Simulation summary

1. HfZrO$_{4}$ [Pc], Si$_{Hf}$ center, polar orthorhombic phase, Hf and Zr in alternate (001) planes, charge +1, spin 1/2, about C1 symmetry, nucleus: Zr with 7 O at 2.03 to 2.27 Å, 3.73 Å from the atom with the most spin: HSE06 (remark: the isotropic part is numerically unsure by about 3 MHz; the isotropic part lacks core polarization) principal ⁹¹Zr hyperfine value (smallest in size) 1.53 MHz, principal ⁹¹Zr hyperfine value (middle in size) 2.55 MHz, principal ⁹¹Zr hyperfine value (largest in size) 2.73 MHz